reaction Ru(CH3)Cp(CO)2* + O* → Ru(cyclo[CCHCHCHCH])(CH3)(CO)2* + OH* on Ru(0001)
functional: RPBE//rev-vdW-DF2
activation barrier with respect to the separately adsorbed reactants: 1.36 eV

a-Si:H with C_H = 10 at.% (simulation cell: H₁₂Si₁₀₈), reaction Si-H + HF → Si-F + H2 of one molecule with one Si-H bond, at one 1.49 Å bond picked for a low transition state, with the attacked Si bonded to H at 1.49, H at 1.49, Si at 2.30 and Si at 2.30 Å, and the leaving H to Si at 1.49 Å, the 1st of 2 such
functional: r2SCAN+rVV10
remark: a learned potential made the glass; some cells of the glass have a lower form
zero-point correction ΔE_ZPE for the intact molecule adjacent to the bond before reaction (vs. isolated molecule and pristine glass): 0.04 eV
change in zero-point energy on reaction, from the free gas and the empty glass to the reacted glass and the free by-product: -0.13 eV

4H-SiC (P63mc) with Ga on 2.78% of the Si sites (1.3×10²¹ cm⁻³), periodic array of neutral dopants, site beside 4 C (hexagonal), at the undoped r2SCAN lattice, site symmetry 3m, no spin-orbit coupling
functional: LAK on r2SCAN geometries
remark: not checked against measurements; another form is close in energy, and other methods may prefer it
spectral weight of the unfolded band at the Fermi surface: 66 %
fraction of the band's weight on gallium at the Fermi surface: 7.7 %
Fermi-surface band character from the original atom on the dopant site, before substitution: 0.7 %

amorphous In-Ga-Zn-O (In:Ga:Zn = 1:4:1), Ga atom (bonded to 4 O; 3.24 Å from the defect) at interstitial H (charge -1; as H on metal; nearest metals Ga at 1.6 Å, Ga at 1.7 Å, Ga at 2.9 Å, Ga at 3.1 Å and Ga at 3.2 Å)
functional: r²SCAN
remark: not checked against measurements; a learned potential made the glass; usually not the lowest form at this charge; without the cell's charged background, about 0.2 eV higher per unit of positive charge; with the core hole its sign may differ
initial-state contribution to the Ga 1s binding energy shift from the average over Ga atoms in the defect-free film: -0.56 eV
initial-state chemical shift of the Ga 1s XPS binding energy from the same atom's defect-free value: -0.28 eV

m-hafnia, Co interstitial defect, charge +1, spin 1, about Ci symmetry, nucleus: Hf with 7 O at 2.03 to 2.27 Å, 4.7 Å from the atom with the most spin, mean of 2 alike
functional: DD-PBE0 on HSE06 geometries
remark: hardly checked against measurements for such a metal; the isotropic part lacks core polarization
Hf-177 isotropic HFCC: 1.30 MHz
b(¹⁷⁷Hf) in A∥ = a + 2b: 0.17 MHz

amorphous In-Ga oxide (In:Ga = 1:1), In atom (neighbours O at 2.07, 2.10, 2.15, 2.21 and 2.21 Å; nearest metal Ga at 3.15 Å; 2.45 Å from the defect) at an O vacancy (charge +1; the missing O was bonded to 3 In and 1 Ga; nearest metals Ga at 2.1 Å, In at 2.1 Å, In at 2.3 Å, In at 2.5 Å and Ga at 3.3 Å)
functional: HSE06 on r2SCAN geometries
remark: not checked against measurements; a learned potential made the glass; this method's Ga and In couplings were 30 to 70% too small in two measured radicals; the isotropic part lacks core polarization; this form is never the stable one in HSE06
isotropic hyperfine parameter a for In-115: 219 MHz
¹¹⁵In hyperfine coupling tensor principal component (smallest in magnitude): 212 MHz
¹¹⁵In hyperfine coupling tensor principal component (intermediate in magnitude): 214 MHz
largest-magnitude principal value of the ¹¹⁵In hyperfine tensor: 231 MHz

underdense amorphous InGaZnO₄ of density 4.75 g/cm³, O atom (of a hydroxyl; neighbours Ga at 1.97 Å (which has 4 O), In at 2.14 Å (5 O), Zn at 2.47 Å (4 O); H at 0.981 Å; 0.98 Å from the defect) at interstitial H (charge +1; as a hydroxyl; nearest metals Ga at 2.4 Å, In at 2.7 Å, Zn at 2.9 Å, In at 2.9 Å and Zn at 3.2 Å)
functional: HSE06 on r2SCAN geometries
remark: such values missed their lab check; a learned potential made the glass; the sign means little, as η is near 1
¹⁷O quadrupolar coupling constant C_Q: 6.61 MHz
asymmetry parameter of the nuclear quadrupole interaction: 0.78

native-oxide model for ruthenium consisting of a disordered RuO₂ layer on Ru(0001) with 3.8 OH per square nanometre, TiCl4 adsorbed, 1.57 nm² supercell
functional: RPBE//r2SCAN+rVV10
remark: not checked against measurements; a structure isn't fully relaxed; its electronic state is in doubt; one patch of a glass that a learned potential made; the reference surface relaxed to a lower form
molecular adsorption energy (negative if bound): -0.41 eV

Sn in place of one Si atom 4.5 Å below the Si-terminated IrSi(011) surface, axes b < a < c
functional: RPBE on rescaled rev-vdW-DF2 geometries
remark: the same calculation in rev-vdW-DF2 missed its lab check on pure metals; a whole plane shifted sideways, so it may depend on the slab's size
energy change on replacing one silicon atom with tin (source: solid α-tin, sink: solid silicon): 1.61 eV

the gas-phase protolysis ScCl3 + HI → ScCl2I + HCl
functional: r2SCAN-D4//ωB97X-D3(BJ)
remark: the same calculation in ωB97M-V missed its lab check on transition metals' reaction enthalpies
heat of reaction ΔH at 298 K: 11.3 kJ mol⁻¹

gas-phase insertion WH2Cp2 + SiCl2 → WH(SiHCl2)Cp2
functional: transition-state theory with Eckart tunneling on PW6B95-D3(BJ)//ωB97X-D3(BJ)
remark: the same calculation in ωB97M-V missed its lab check on rates; may be far slower at low pressure
log10 k_HPL at 100 °C (k in cm³/molecule/s): -17.9
log10 k_HPL at 200 °C (k in cm³/molecule/s): -17.3
log10 k_HPL at 300 °C (k in cm³/molecule/s): -16.9
log10 k_HPL at 400 °C (k in cm³/molecule/s): -16.6

reaction CF₃SO₃H(g) + e⁻ → CF₂SO₂OH⁺(g) + F⁻(g) + e⁻, parent molecule: trifluoromethanesulfonic acid
functional: B2GP-PLYP-D3(BJ)//ωB97X-D3(BJ)
remark: not checked against measurements
thermodynamic threshold energy at 0 K: 10.77 eV